DFT results

When solute W atoms in cubic nickel disilicide (NiSi₂) (Fm3̄m) (chemical potentials bounded by the elemental phases or spontaneous vacancy formation, competing compounds not considered) is calculated with optB86b-vdW on r2SCAN geometries (remark: not checked against measurements), the Ni-rich equilibrium activation enthalpy of interstitial diffusion, with its most stable site as the zero of energy is 5.09 eV and the Si-rich equilibrium activation enthalpy of interstitial diffusion, with its most stable site as the zero of energy is 5.09 eV.
We ran HSE06-D3(BJ)//r2SCAN+rVV10 on the reaction Mg-O-H* + AlMe3 → Mg-O-AlMe2* + CH4 (next cycle's ligand exchange; following O-H* + MgCp2 → O-Mg(C5H5)* + CpH and then O-Mg(C5H5)* + H2O → O-Mg(OH)* + CpH; the grafted Mg is bonded to two O and one OH of the surface) on α-cristobalite SiO₂(101) surface with 4.9 single silanol groups/nm² (1.63 nm² supercell) (remark: r2SCAN+rVV10 missed its lab check on barriers; the reference surface relaxed to a lower form; the starting fragment isn't quite the equation's; the surface rearranged as it relaxed) and found that its TS energy relative to isolated reactants is -0.34 eV and its reverse energy barrier from the product state before desorption is 1.24 eV.
When the aqueous cleavage of the Ga-N bond of Ga(OH)2(H2O)-NHGa(OH)2(H2O) (a cluster model of GaN) by HF (3 further explicit waters, etchant at 1 mol/L, a path on which the metal first binds the new group) is calculated with ωB97M-V/SMD//B3LYP-D4 (remark: this method missed its lab check; includes the metal's uptake of water; the metal may hold too few waters; forms with a further bridge, which can be much lower, were left out), the electronic energy of TS1 (Ga–F bond formation) relative to the isolated reactants is -80.0 kJ mol⁻¹.
We ran harmonic transition-state theory on RPBE//rev-vdW-DF2 on SiH₃Cl* → SiH₂Cl* + H* on NbSi₂(101̄2), Si-terminated, 3.9 N(CH₃)₂ nm⁻² precoverage (surface cell area 1.53 nm²) (remark: an adsorbed state may be short-lived; the layer rearranges into a higher form than its reference, and a lower one may exist; the reactant is unbound in this method, so this means little) and found that its log10(k1/s⁻¹), forward step, T = 200 °C is 4.5, its log10(k1/s⁻¹), forward step, T = 300 °C is 5.6 and its log10(k1/s⁻¹), forward step, T = 400 °C is 6.4.
We ran hybrid DFT (HSE06) on substitutional Hg on the Ga site (HgGa) in zinc-blende gallium monophosphide (F4̄3m) (charge 0, spin 1/2, about Cs symmetry, nucleus: P with 3 Ga at 2.33 to 2.34 Å and 1 Hg at 2.54 Å, with the most spin) (remark: probably depends on the cell's size; sensitive to the k-mesh) and found that its integrated spin magnetization in the atom's Voronoi volume is 0.208 electrons, its Ns↑ − Ns↓ in the atom's PAW sphere is 0.005 electrons and its local p-channel spin population (PAW-sphere projection) is 0.122 electrons.
When the S-vacancy pair (SAs–VGa) in zinc-blende gallium monoarsenide (charge -1, spin 1/2, about Cs symmetry, nucleus: As with 4 Ga at 2.45 to 2.47 Å, 4.17 Å from the atom with the most spin, mean of 2 alike) is calculated with PBEsol on HSE06 geometries (remark: the isotropic part lacks core polarization; in a test radical the isotropic part was over 25% off the all-electron value), the Fermi contact hyperfine constant of ⁷⁵As is 7.05 MHz and the axial component T of the As-75 hyperfine tensor (A∥ = a_iso + 2T) is 8.37 MHz.
When the gas-phase dissociative electron attachment e⁻ + SeCl(NHtBu) → SeCl + NHtBu⁻ is calculated with ωB97M-V//ωB97X-D3(BJ) (remark: not checked against measurements), the thermodynamic threshold energy at 0 K is 1.77 eV.
When cleavage on the (101) plane of HfO2 (P21/c) (baddeleyite structure, axes a < b < c, β = 100°, cut between atomic planes 1.10 Å apart, with O outermost on both sides) is calculated with DFT (r2SCAN), the rigid decohesion energy at an opening of 0.15 Å is 0.189 J/m², the rigid decohesion energy at an opening of 0.3 Å is 0.628 J/m², the rigid decohesion energy at an opening of 0.45 Å is 1.176 J/m², the rigid decohesion energy at an opening of 0.51 Å is 1.406 J/m², the rigid decohesion energy at an opening of 0.6 Å is 1.749 J/m² and the rigid decohesion energy at an opening of 0.8 Å is 2.473 J/m².